First-principles data

Formula  Case  Theory  Remark  Result
NbCl$_{5}$ adsorbed on the clean C54 TiSi$_{2}$(001) surface  intact molecule, surface coverage 0.64 nm^-2  rev-vdW-DF2  the thin slab distorts; the surface is metastable, as it has a lower form  shortest bond from adsorbate Cl to surface Ti 2.37 Å
Cl$_{2}$ on clean TiN(100)  coverage 0.86 per nm², reacted: split into 2 × Cl (on Ti), 1 Cl-Cl bond opened  rev-vdW-DF2  -  shortest bond from adsorbate Cl to surface Ti 2.32 Å
SnCl4 adsorbed on bare anatase TiO2(101)  coverage 0.86 per nm², intact  r2SCAN+rVV10  -  shortest bond from adsorbate Cl to surface Ti 2.68 Å; shortest bond from adsorbate Sn to surface O 2.02 Å; largest change in Sn-Cl bond length on adsorption 0.178 Å